First-principles data

compound  symmetry  case  functional  volume [Å³ per atom]
Ba3Au2Zn2As4  #164  +3% uniaxial deformation along [1-100]  r2SCAN+D4  26.4
Mn2CoGa  #216  +0.8% equibiaxial strain in (111)  DFT (r2SCAN)  12.9
CaRh2Ge2  #139  -  hybrid DFT (HSE06)  17.8
Rb2GeF2Cl4  #12  -  BEEF-vdW  27.2